Simulation summary

When Cl [Cmce] (+0.75% uniaxial strain along [100]) is calculated with DSH, the theoretical smallest direct gap is 6.565 eV.
We ran DFT-PBEsol on Ti4InP3 [#194] and found that its bulk modulus is 122 GPa.
When BiTe [#216] is calculated with HSE12 (remark: doubtful), the density of states within about 0.2 eV of the Fermi level is 0.721 states/eV per atom and the mean Fermi velocity is 7.023 10⁵ m/s.
We ran DFT (r2SCAN) on AuGeSb [#198] (on the lattice of AuSnSb) and found that its density of states within about 0.4 eV of the Fermi level is 0.441 states/eV per atom.
We ran DFT-PBEsol on Rb2PbHfSe4 [#2] (P-1 order) and found that its formation energy is -1.1 eV per atom.
We ran DFT (r2SCAN) on La2YBiO4Te2 [#38] (-1% uniaxial strain along [010]) and found that its volume is 21 Å³ per atom.
When SrCrO4 (P21/c) is measured, the refractive index is 2.01. When SrCrO4 [Pnma] is calculated with DFT (r2SCAN), the onset of strong absorption (10 per μm) is 2.970 eV, the reflectance at 589 nm is 17.31 %, the refractive index at 589 nm is 2.425, the extinction coefficient at 589 nm is 0.000, the refractive index at 193 nm is 2.303 and the extinction coefficient at 193 nm is 1.350.
We ran rMS-RPBEl on CdTiPt6 [#123] (remark: doubtful: it includes the strain energy of another functional's geometry) and found that its formation energy is -0.6 eV per atom.
We ran hybrid DFT (HSE06) on Mg2GaSbN4 [#26] and found that its energy relative to the Pmn21 order is 60.38 meV/atom.
We ran DFT (r2SCAN) on ordered Cd0.5Zn0.5S0.5Se0.5 [#160] and found that its lattice constant a is 4.061 Å, its lattice constant c is 40.35 Å, its density is 4.994 g/cm³, its mean distance to the nearest neighbour is 2.438 Å, its shortest distance from S to its first shell of neighbours is 2.322 Å and its longest distance from S to its first shell of neighbours is 2.524 Å.
When FeWP2 [#187] is calculated with DFT-PBEsol, the volume is 13 Å³ per atom.
When ordered Ba0.5Ca0.5SnO3 [#123] is calculated with MACE-MPA-0 (machine-learned potential), the volume is 14 Å³ per atom.
When K2YAsO4 [#10] is calculated with LAK (remark: doubtful: it includes the strain energy of another functional's geometry), the formation energy is -2.1 eV per atom.
We ran DFT (r2SCAN) on HfSiGe2O8 [#12] (C2/m order with 67% unlike pairs) and found that its theoretical band gap is 3.1 eV.
We ran DFT (r2SCAN) on Ti4Mo3 [#12] (+3% biaxial strain in the (100) plane, other dimensions held) (remark: doubtful: the average over energy may be far from the value at the Fermi level itself, and can even change the other way) and found that its density of states within about 0.2 eV of the Fermi level is 1.289 states/eV per atom.
We ran hybrid DFT (HSE06) on Mn2Ga2S5 [#164] (spins ferromagnetic) and found that its largest spin moment on one atom is 4.507 μB.
When CuPN2 [I-42d] (-2.4% uniaxial strain along [001]) is calculated with mTASK (remark: doubtful), the hole mass (harmonic mean over directions) is 2.390 m_e.
We ran SOGGA on Mn8CoNi3Al4 [#215] (remark: doubtful) and found that its magnetic moment is 0.4 μB per atom.
When NiTi [#147] (-1% uniaxial strain along [0001]) is calculated with hybrid DFT (HSE06) (remark: doubtful: the cell may not be fully relaxed), the density of states within about 0.4 eV of the Fermi level is 0.696 states/eV per atom, the energy relative to the unstrained cell is 0.406 meV/atom and the uniaxial stress, positive in tension is -0.974 GPa.
When ordered PbS0.25Se0.25Te0.5 [#5] is calculated with DFT-PBEsol (remark: doubtful: the gap is so narrow that the bands may be inverted), the electron effective mass is 0.14 electron masses.
We ran DFT-PBEsol on ordered AgAl0.5Ga0.5Se2 [#82] and found that its elastic constant C13 is 53.16 GPa, its elastic constant C33 is 71.95 GPa, its elastic constant C44 is 23.26 GPa, its median energy of the optical transitions is 4.386 eV, its Poisson's ratio (Hill average) is 0.363 and its longitudinal speed of sound in a polycrystal is 3.992 km/s.
When bcc V (+2.25% uniaxial strain along [111], other dimensions held) is calculated with MEAM (force field), the energy relative to the unstrained cell is 4.583 meV/atom and the uniaxial stress, positive in tension is 4.721 GPa.
When Pd4NiCuSn2 [#47] (+1.5% shear strain between [010] and [001]) is calculated with MS-PBEl, the theoretical band gap is 0.0 eV.
When ordered Sc0.625Ga0.375N [#21] is calculated with DFT (r2SCAN), the volume is 11 Å³ per atom.
We ran rev-vdW-DF2 on HfZrTiS3Se3 [#8] and found that its median energy of the optical transitions is 1.948 eV.
When BaRhO3 [#194] is calculated with DFT-PBEsol, the density of states within about 0.2 eV of the Fermi level is 0.556 states/eV per atom.
When WGaI6 [#216] is calculated with r2SCAN+SOC, the formation energy is -0.2 eV per atom.
We ran mBEEF on Cs6RbKHg4P4 [Cm] and found that its electron effective mass is 1.10 electron masses.
When CeIn2 [#65] is calculated with GAM, the magnetic moment is 0.0 μB per atom.
When Rh7Zn [#225] is calculated with PET-OMat-S (machine-learned potential) (remark: without LO-TO splitting), the highest zone-center phonon is 248 cm⁻¹.
When ordered Cd0.5Zn1.5SnO3 [#99] is calculated with rev-vdW-DF2, the formation energy is -1.1 eV per atom.
When Na2ZnBr4 [Cmmm] (+1% biaxial strain in the (001) plane) is calculated with PBEsol+D3(BJ), the theoretical smallest direct gap is 3.156 eV.